crystal, symmetry, functional, remark, result
Ca0.5Pb0.5Zr0.75Hf0.25O3/SrTi0.75Ge0.25O3 on Ba0.5Pb0.5TiO3(001), -, a dielectric-dependent hybrid + spin-orbit coupling, -, ΔEv (Ca₀.₅Pb₀.₅Zr₀.₇₅Hf₀.₂₅O₃ relative to SrTi₀.₇₅Ge₀.₂₅O₃) 0.805 eV; calculated band gap Eg of Ca₀.₅Pb₀.₅Zr₀.₇₅Hf₀.₂₅O₃ 4.37 eV; calculated band gap Eg of SrTi₀.₇₅Ge₀.₂₅O₃ 3.48 eV
R-3m KHoS2(10-14) on P4mm BaTiO3(210), -, r2SCAN+rVV10, -, interface separation energy 1.45 J/m2; minimum interfacial distance 2.24 Å; interfacial dipole 0.0409 eV
NdMg₂(100) [Fd-3m]/silicon(100) [Fd-3m] interface, -, r2SCAN+rVV10, -, minimum interfacial distance 2.67 Å; interfacial dipole -1.27 eV
dysprosium(10-10) [P6₃/mmc] on SrMg₂Sb₂(10-11) [P-3m1], -, r2SCAN+rVV10 with HSE06 band edges, this method failed a lab check: a barrier's change between two metals on one substrate; 4f levels left out, n-SBH 0.269 eV; p-SBH 1.03 eV
"vanadium(110) [Im-3m]/zirconia(100) [P4₂/nmc] interface, fit 2", -, r2SCAN+rVV10, this method failed a lab check: work of separation, interface separation energy 2.29 J/m2
copper selenophosphate (010) [Pmn2₁]/CaMg₂As₂(0001) [P-3m1], -, r2SCAN+rVV10 with HSE06 band edges, -, ΔEv (Cu₃PSe₄ relative to CaMg₂As₂) -0.610 eV; ΔEc (Cu₃PSe₄ relative to CaMg₂As₂) -1.38 eV
iron disulfide (100) [Pa-3]/silicon(100) [Fd-3m], -, r2SCAN+rVV10 with HSE06 band edges, -, ΔEv (FeS₂ relative to Si) -1.22 eV; ΔEc (FeS₂ relative to Si) -0.0968 eV
carbon(100) [Fd-3m]/silica(001) [P4₁2₁2], -, r2SCAN+rVV10 with HSE06 band edges, -, ΔEv (C relative to SiO₂) 3.00 eV; ΔEc (C relative to SiO₂) 0.745 eV
Ba2YPaO6, Fm-3m, r²SCAN, -, volumetric mass density 6.73 g/cm^3; energy relative to competing phases 33 meV per atom; cohesive energy Ec 6.77 eV/atom
Pnma LaAsTe(001) on F-43m AlP(110), -, r2SCAN+rVV10, -, interface separation energy 0.733 J/m2; minimum interfacial distance 2.65 Å; interfacial dipole -0.918 eV
tantalum contact on gallium antimonide (001), -, r²SCAN, -, interfacial energy σ 0.758 J/m2
HfTa3C4, Pm-3m, r²SCAN, -, "W_adh with Zn(0001) (DFT, r²SCAN) 0.94 J/m2; r2SCAN wetting ratio with Zn(0001) 1.21"
strontium orthotitanate (001) [I4/mmm]/lanthanum oxyfluoride (001) [P4/nmm] interface, -, r2SCAN+rVV10, -, interface separation energy 1.46 J/m2; minimum interfacial distance 2.26 Å; interfacial dipole -3.28 eV
aluminum tantalate (010) [Pbcn]/arsenic pentoxide (110) [P2₁2₁2₁] interface, -, r2SCAN+rVV10, -, minimum interfacial distance 1.76 Å
"junction between KₓAg₁₋ₓTaO₃ (x = 0.5) and silver tantalate, strained to AgTaO₃ (001)", -, a dielectric-dependent hybrid + spin-orbit coupling, -, ΔEv (K₀.₅Ag₀.₅TaO₃ relative to AgTaO₃) -0.368 eV; calculated band gap Eg of K₀.₅Ag₀.₅TaO₃ 3.58 eV; calculated band gap Eg of AgTaO₃ 3.32 eV
sodium fluoride (100) [Fm-3m]/cesium lead fluoride (100) [Pm-3m] interface, -, r2SCAN+rVV10, -, interface separation energy 0.303 J/m2; minimum interfacial distance 2.33 Å; interfacial dipole 0.480 eV